Computed values

formula & symmetry & case & functional & DOS near E$_F$ (about ±0.4 eV) [states/eV per atom] & electron spin polarization in an energy window around E$_F$ [%] & total magnetization of the cell [Bohr magnetons] & maximum local spin moment [Bohr magnetons] \\
\hline
1T-tantalum(IV) sulfide & P$\bar{3}$m1, #164 & Cr substituting for Ta, 1 in 9 & HSE06 & 0.333 & -2.61 & 2.478 & 2.802 \\